* HCHO adsorbed on Mo(110) in the presence of 1.7 preadsorbed ethylbenzene molecules per nm², 1.75 nm² cell, PhEt: ethylbenzene: r2SCAN+rVV10//rev-vdW-DF2 (remark: the same calculation in rev-vdW-DF2 missed its lab check on clean surfaces; the search may have missed a lower arrangement of the layer; the clean surface's cell may differ in width) E_ads − E_ads(clean surface), positive if weaker 0.02 eV
* α-cristobalite SiO2(101) with 4.9 single silanols per nm², gain peak (mostly the antisymmetric C-H stretch of CH3 bonded to O) in the infrared difference spectrum (after less before, reacting groups only, field normal to the surface, 20 cm-1 line width) of the step O-H* + Hf(MeCp)2Me(OMe) → O-Hf(MeCp)Me(OMe)* + MeCpH, 1.6 nm² cell: r2SCAN+rVV10 (remark: such values missed their lab check in r2SCAN+rVV10; the product may have lower forms) harmonic frequency 3062 cm⁻¹
* the aqueous conversion of [Sn(C6H4O7)(H2O)]²⁻ (seesaw, singlet, ligand bound by 1 alcohol O and 2 carboxyl O) to [Sn(C6H5O7)(OH)(H2O)]²⁻ (square pyramidal, singlet, ligand bound by 1 alcohol OH and 2 carboxyl O, protonated at coordinated alcohol O), balanced by liquid water; ligand, in any protonation state: citrate: ωB97M-V/SMD//B3LYP-D4 with 12 explicit outer waters and a learned potential's vibrations (remark: not checked against measurements; unsure by about 10 kJ/mol) ΔG° at 25 °C 51.0 kJ mol⁻¹
* hydroxylated monoclinic HfO2(-111), with 2.3 terminal OH and 2.3 bridging OH per nm², after adding 3.1 HF per nm², one impact of a neutral 25 eV Ar atom, perpendicular impact, aimed 0.31 Å laterally from a Hf atom 2.1 Å beneath the top and 1.68 Å from an O atom 1.6 Å beneath the top, 0 K slab, at the instant of greatest force on the projectile: r²SCAN (remark: not checked against measurements; one trajectory, not a mean) system potential energy measured from that of the unperturbed target and the free projectile 20.81 eV
* clean W(110), Cl atom (in AlCl2; bonded to Al) of the adsorbed product of the step AlCl3 → AlCl2* + Cl*, areal coverage of 0.88 per square nanometer: r2SCAN+rVV10 (remark: the product may have lower forms) r(Cl-Al) 2.10 Å, vertical distance above the highest heavy atom of the adsorbate-free surface 3.9 Å
* gas-phase ligand transfer Rh(hfacac)(CO)₂ + AlCl₃ -> RhCl(CO)₂ + Al(hfacac)Cl₂, hfac: hexafluoroacetylacetonate: transition-state theory with Eckart tunneling on r2SCAN-D4//ωB97X-D3(BJ) (remark: not checked against measurements; in ωB97M-V at 300 °C it's limited by collisions, so only an upper bound; overstated, as the saddle lies below the reactants; the pair may be trapped as a complex) log10(k_∞/cm³ molecule⁻¹ s⁻¹) at 100 °C -9.7, log10(k_∞/cm³ molecule⁻¹ s⁻¹) at 200 °C -9.6, log10(k_∞/cm³ molecule⁻¹ s⁻¹) at 300 °C -9.9, log10(k_∞/cm³ molecule⁻¹ s⁻¹) at 400 °C -10.6
* single adatom of Fe at a step of type A (square microfacet) on Rh(111): transition-state theory on r2SCAN+rVV10 with PBEsol's prefactor (remark: this method missed its lab check on barriers; the slab's magnetism may be an artefact) hop frequency per pathway on the terrace at 25 °C 1.3e+09 s⁻¹, hop frequency per pathway on the terrace at 100 °C 6.2e+09 s⁻¹, hop frequency per pathway on the terrace at 250 °C 3.6e+10 s⁻¹, hop frequency per pathway on the terrace at 400 °C 9.6e+10 s⁻¹
* nearest-neighbor O_Se–O_Se pair on opposite sides of a free-standing 2H-MoSe₂ monolayer: HSE (remark: not checked against measurements) formation enthalpy of the neutral defect with respect to O₂(g) and Se(s) -2.53 eV
* indium zinc oxide (amorphous, 5 In per 1 Zn), O atom (bonded to 3 In at 2.12 to 2.27 Å), undefected host, quenched structure no. 4: LAK on r2SCAN geometries (remark: such values missed their lab check; a learned potential made the glass) C_Q (e²qQ/h) of ¹⁷O 4.31 MHz
* AlN (0001) face with adsorbed fluorine (F/top-layer Al atomic ratio = 0.75), C atom (bonded to 3 H and C) of intact adsorbed EtOH, areal coverage of 1.00 per square nanometer: r2SCAN ΔSCF on r2SCAN+rVV10 geometries (remark: its lab check passed, but had no case like this; the slab has an unscreened polarization field; the slab's own field lowers the top's lines by roughly 0.55 eV against the substrate's; a bond of the surface opens) E_B(C 1s) (adsorbate-free surface E_vac = 0, calibrated to one experimental line) 290.72 eV
* diamond cubic Si (Fd-3m), Au on Si's site next to interstitial Mn, charge -1, spin 5/2, about C3v symmetry, nucleus: Si with 3 Si at 2.32 Å and 1 Au at 2.33 Å, 4.84 Å from the atom with the most spin: DD-PBE0 on HSE06 geometries (remark: sensitive to the k-mesh) net spin within the atom's Voronoi cell -0.001 electrons
* zircon-type ZrSiO₄, P_{Si}–P_{Si} center, charge +1, spin 1/2, about Cs symmetry, nucleus: Zr with 8 O at 2.18 to 2.37 Å, with the most spin: r2SCAN on HSE06 geometries (remark: not checked against measurements; this charge is never the stable one) ⁹¹Zr quadrupole coupling constant C_Q -57.3 MHz
* reaction chd* → cyclo[CH2CHCHCHCHCH]* + H* on Ru(0001) precovered with 1.3 hfac per nm², 1.59 nm² cell, chd: 1,3-cyclohexadiene, hfac: hexafluoroacetylacetonate: rev-vdW-DF2 (remark: this method missed its lab check on clean surfaces' barriers) E_TS − E_IS, with the adsorbed reactant as initial state 0.05 eV
* bare β-Ga2O3(010), ordered monolayer of the phosphonic acid C4H11O3P (R-PO(OH)2 → RPO3H* + H*, R = butyl, H* on a surface anion), 4.37 molecules per nm², 3 per cell: optB88-vdW on rev-vdW-DF2 geometries (remark: not checked against measurements; the uncoated surface has a lower, rebuilt form; protons moved, so the layer isn't quite the equation's product) ΔE_rxn per molecule (vs uncoated surface + gas, negative if favourable) -3.78 eV
* amorphous In-Zn oxide (In:Zn = 1:3), O atom (of those within 4 Å) whose 1s level changes most at an O vacancy holding one H (charge +1): LAK on r2SCAN geometries (remark: such values missed their lab check; a learned potential made the glass; some sites aren't minima in HSE06; some sites include a lasting rearrangement of the glass) ¹⁷O quadrupole coupling constant magnitude C_Q averaged over the 4 sites where the ¹⁷O bonds to 4 Zn 2.51 MHz
* unsaturated Si bond on an Si atom bonded to one Ge, one O and one Si near the interface of HfO₂/SiO₂ on Si₀.₅Ge₀.₅(001) with the in-plane lattice constant of Si, 0.7 Å into the Si0.5Ge0.5 from interface 1, the upper (001) face of Si0.5Ge0.5 against SiO2, total charge 0, reaction: Si-H → H in one of that atom's back bonds: HSE06 + transition-state theory with a kT/h prefactor (remark: one path at one site in one model; this method missed its lab check) log₁₀ of the forward reaction rate (s⁻¹) including zero-point energy at 125 °C -14.3, log₁₀ of the forward reaction rate (s⁻¹) including zero-point energy at 400 °C -2.9
* gaseous IrBr2, name: iridium dibromide: binary-encounter-Bethe (BEB) theory on G0W0 levels//ωB97X-D3(BJ) (remark: not checked against measurements) total electron ionization cross section at 10 eV 0.0226 Å², total electron ionization cross section at 12 eV 0.754 Å², total electron ionization cross section at 15 eV 3.25 Å², total electron ionization cross section at 20 eV 6.95 Å², total electron ionization cross section at 30 eV 11.3 Å², total electron ionization cross section at 50 eV 14.2 Å²
* Ag(100) + 6.0 F/nm² (adsorbed on the bare surface), simulation cell with a 1.33 nm² cross-section parallel to the surface: rev-vdW-DF2//r2SCAN+rVV10 (remark: r2SCAN+rVV10 missed its lab check on level shifts) work function (WF) 6.17 eV, Δφ vs. the unmodified surface 1.65 eV
* 4H-SiC (P63mc), Ti on Si's site next to interstitial C, in its lowest form at each charge: HSE (remark: not checked against measurements) CTL (0/-1) referenced to the valence band edge, cell volume changed hydrostatically by -1.5% 2.277 eV, CTL (0/-1) referenced to the valence band edge, cell volume changed hydrostatically by +1.5% 2.194 eV, (0/-1) charge transition level above the VBM at -2% biaxial strain in the (001) plane 2.281 eV, (0/-1) charge transition level above the VBM at +2% biaxial strain in the (001) plane 2.024 eV, defect level E(0/-1) − E_v in the most stable orientation, uniaxially stressed along [100] to -1% strain 2.161 eV, defect level E(0/-1) − E_v in the most stable orientation, uniaxially stressed along [100] to +1% strain 2.164 eV
* gallium zinc oxide (amorphous, 1 Ga per 2 Zn), H atom (of a hydroxyl; nearest O at 0.990 and 1.73 Å; its O has Zn at 1.96 Å (which has 4 O), Zn at 2.02 Å (4 O), Zn at 2.27 Å (4 O)) at interstitial H (charge +1; as a hydroxyl; nearest metals Zn at 2.3 Å, Zn at 2.5 Å, Ga at 2.6 Å, Zn at 2.8 Å and Ga at 2.9 Å): LAK on r2SCAN geometries (remark: such values missed their lab check, which had only other elements; a learned potential made the glass; includes a lasting rearrangement of the glass) nuclear quadrupole coupling constant C_Q of ²H 0.219 MHz, electric-field-gradient (EFG) asymmetry η 0.01
* polar orthorhombic (Pca21) Hf₀.₅Zr₀.₅O₂ with Tb on 18.8% of the cation sites and compensating vacancies on 4.69% of the O sites, zero external stress, single Hf₁₃Zr₁₃Tb₆O₆₁ SQS cell, concerted ferroelectric switching via tetragonal geometry: r2SCAN+rVV10 (remark: not checked against measurements; the polar phase is strongly distorted; a more distorted form of the stress-free polar phase is lower; the tetragonal structure is distorted; the reversed state isn't stable) barrier to reach the tetragonal phase 5.3 meV per formula unit
* [Hg(C₂H₇NO)₂]²⁺(aq), roughly seesaw, singlet, ligand bound by 2 alcohol OH and 2 amine N, protonated at coordinated alcohol O ×2; ligand, in any protonation state: ethanolamine: B3LYP-D4/C-PCM with no outer waters highest normal-mode frequency (harmonic) 3791 cm⁻¹
* isolated Ti_ad on Ir(111) (biaxial tension, ε = 3%): transition-state theory on RPBE with r2SCAN+rVV10's prefactor (remark: not checked against measurements) hopping rate per path in the easiest direction at 25 °C 300000 s⁻¹, hopping rate per path in the easiest direction at 100 °C 7.9e+06 s⁻¹, hopping rate per path in the easiest direction at 250 °C 3.3e+08 s⁻¹, hopping rate per path in the easiest direction at 400 °C 2.6e+09 s⁻¹
* gallium ad-atom on a single freestanding sheet of 2H-phase MoTe₂: r2SCAN+rVV10 (remark: not checked against measurements) formation energy for q = 0 with μ_Ga = E(bulk Ga) 1.64 eV
* amorphous In-Ga oxide (In:Ga = 1:2), Ga atom (bonded to 4 O at 1.80 to 1.87 Å), defect-free, quenched sample 7: LAK on r2SCAN geometries (remark: such values missed their lab check; a learned potential made the glass; the sign means little, as η is near 1) nuclear quadrupole coupling constant C_Q of ⁷¹Ga 11.7 MHz
* ordered Ga₀.₇₅Al₀.₂₅P (P4̄3m, No. 215), Ir_{Ga}, alloy with an ordered atomic arrangement: r²SCAN Bader charge on Ir for defect charge state q = +2 -0.14 e, Bader charge on Ir for defect charge state q = +1 -0.14 e
* SiHCl₃/Ge(100)-(2×1) with OH and H on opposite ends of each dimer and every OH on the same side of the row, coverage 0.78 per nm², reacted: split into SiOHCl3 (with OH from the surface, unbound) and H (on Ge), 1 Si-H bond opened: rev-vdW-DF2//r2SCAN+rVV10 (remark: not checked against measurements; other products may be lower) reactive adsorption energy relative to the gas-phase molecule (negative = exothermic) -1.47 eV
* A-type La₂O₃, Sr_{La}–Y_{La} center, charge -1, atom: Sr with 7 O at 2.44 to 2.90 Å, part of the defect: HSE06 ΔSCF on r2SCAN geometries (remark: such values missed their lab check, which had only other elements) Sr 3d core-level shift with respect to Sr_La in the -1 charge state 0.05 eV
* the aqueous cleavage of the Si-Ge bond of SiH2(GeH3)-GeH3 (a cluster model of SiGe) by OH⁻, 1 further explicit water, etchant at 1 mol/L, an alternative to the lowest path found, direct path with no adduct: r2SCAN-D4/SMD//B3LYP-D4 (remark: this method missed its lab check; with so few waters the barrier may be far off; ωB97M-V's barriers for Ge and SiGe are far above those from measured etch rates) largest free energy barrier at 25 °C measured from the reactants or any preceding minimum 41.1 kJ mol⁻¹
* C-type Y₂O₃, Ge_{Y}–V_{O} center, charge -2, spin 1/2, on the Y site with 6 O at a mean 2.28 Å, about C1 symmetry, nucleus: O with 4 Y at 2.19 to 2.32 Å, 3.43 Å from the atom with the most spin: r2SCAN on HSE06 geometries (remark: in a test radical the isotropic part was over 25% off the all-electron value) isotropic ¹⁷O HFCC -11.4 MHz, uniaxial hyperfine constant b of the oxygen-17 nucleus (A∥ = a + 2b) -2.82 MHz
* individual titanium atom adsorbed on the (111) surface of gold under an equibiaxial compressive strain of 1.5%: r2SCAN+rVV10 (remark: this method missed its lab check on metal adatoms; one such structure, met by chance) E_ad from the free atom, after surface incorporation or rearrangement -4.693 eV
* clean InAs(110), adsorbed product of the step AlMe3 → AlMe2* + Me*, areal coverage of 0.64 per square nanometer: r2SCAN on r2SCAN+rVV10 geometries (remark: the product may have lower forms) vacuum-level shift upon adsorption (vs. the adsorbate-free surface) -0.10 eV